Simulation summary

compound	system	functional	remark	segregation energy from a substitutional site in bulk Ru (negative if bound) (most stable site) [eV]
Cl at the (11-24)[1-100] symmetric tilt grain boundary in hcp Ru	one solute atom per 0.65 nm²	PBEsol	the same calculation in r2SCAN missed its lab check	-1.93